gaseous Ti(NH2)2(NMe2) (name: diamido(dimethylamido)titanium) was studied in PBE0-D3(BJ)//ωB97X-D3(BJ) (remark: not checked against measurements; a ground state's spin is unsure; the ion is at best metastable), where its electron affinity E(optimized neutral) − E(optimized anion) equals -0.17 eV and its anion vertical electron detachment energy (VEDE) equals 0.19 eV.
gaseous BHBr2 was studied in ωB97X-D3(BJ), where its μ_tot equals 0.44 D.
Within RPBE, Ca on Si's site paired with one Si vacancy in CaSi2 [R-3m] (remark: the same calculation in r2SCAN missed its lab check on diffusion in compounds) is found to have an effective energy of formation of the defect at 300 °C, stoichiometric crystal of 2.45 eV.
The Va_{Mg}–Va_{O} complex in MgO (charge +1, spin 1/2, about C4v symmetry, nucleus: O with 5 Mg at 2.14 to 2.24 Å, with the most spin) was studied in PBEsol on HSE06 geometries, where its isotropic hyperfine parameter a for ¹⁷O equals -22.7 MHz, its oxygen-17 anisotropic hyperfine constant b, defined by A∥ = a + 2b equals -70.0 MHz, its electric quadrupole interaction constant eQV_zz/h of O-17 equals -8.20 MHz and its Voronoi spin population of the atom equals 0.481 electrons.
An In atom (neighbours O at 2.10, 2.12, 2.18, 2.26 and 2.50 Å; nearest metal Ga at 2.99 Å; 1.72 Å from the defect) with the most spin in its sphere at an O vacancy (charge +1; the missing O was bonded to 3 In and 1 Ga; nearest metals In at 1.7 Å, Ga at 2.0 Å, In at 2.5 Å, In at 2.5 Å and Zn at 3.3 Å) in amorphous InGaZnO₄ with a low mass density of 5.53 g cm⁻³ was studied in LAK on r2SCAN geometries (remark: a learned potential made the glass; this form is never the stable one in HSE06), where its s-orbital spin population in the atom's PAW sphere equals 0.061 electrons, its p contribution to the atom's net spin in its projector augmented-wave (PAW) sphere equals 0.065 electrons and its d component of the site-projected spin magnetisation (PAW sphere) equals 0.011 electrons.
wurtzite AlN with Er on 25% of the cation sites (stress-free, one quasi-random Al36Er12N48 cell, uniform polarization reversal through the layered hexagonal structure) was studied in DFT (r2SCAN) (remark: the same calculation in r2SCAN+rVV10 missed its lab check; real films switch at far lower fields), where its intrinsic switching field from the maximum slope of the energy path, forward equals 27.4 MV/cm and its homogeneous-switching coercive field from the path's steepest slope, backward equals 25.4 MV/cm.
the (111) face of platinum with one germanium atom incorporated substitutionally in its first atomic layer was studied in rev-vdW-DF2 (remark: this method missed its lab check on pure metals), where its substitutional formation energy E_form (Ge supplied by solid germanium, Pt removed to solid platinum) equals -1.38 eV and its segregation energy ΔE_seg referenced to a like site 4.6 Å beneath the surface (negative values favour this site) equals -0.57 eV.
isolated Ti atom on a suspended pristine 1H-MoSe₂ monolayer was studied in RPBE on r2SCAN+rVV10 geometries (remark: the same calculation in r2SCAN+rVV10 missed its lab check; a lower state that displaces an atom of the sheet isn't counted), where its binding energy at the global-minimum site with respect to the free atom, positive if bound equals 1.90 eV.
Ir_{Al} in alpha-Al₂O₃ (net magnetization 0 μB (q = 0), 1 μB (q = -1)) was studied in DFT (r2SCAN), where its ΔQ (0/-1) equals 1.85 amu^½ Å and its largest atom displacement on changing charge state, 0/-1 equals 0.24 Å.
an excess Cu atom dissolved in porous OSG (SiCOH) at two methyl groups per three Si (in charge state +1, mean value across supercells) was studied in PBEsol on r2SCAN geometries (remark: not checked against measurements; the glass is a bond-switching model), where its effective migration barrier over 10 Å, measured from the lowest site equals 0.81 eV.
a polycrystalline fcc Cu interconnect with a 1 nm non-conducting liner (2:1 depth:width trench, 295 K, diffuse surface scattering, grain length = wire width) was studied in LAK + a Boltzmann-Landauer line model (remark: not checked against measurements; some of the line model's inputs missed their lab checks; the grain boundaries' resistance may not be converged; the grain boundaries' resistance may depend on the cell), where its R_line per unit length at trench CD = 8 nm equals 1410 Ω/μm, its R_line per unit length at trench CD = 10 nm equals 664 Ω/μm, its R_line per unit length at trench CD = 15 nm equals 186 Ω/μm, its R_line per unit length at trench CD = 20 nm equals 79.5 Ω/μm, its R_line per unit length at trench CD = 50 nm equals 6.75 Ω/μm and its R_line per unit length at trench CD = 12 nm equals 369 Ω/μm.
CH₃O* → CH₃* + O* on Al/Sc-terminated Al₃Sc(111) was studied in RPBE//rev-vdW-DF2, where its barrier height from the adsorbed reactant to the transition state equals 1.00 eV.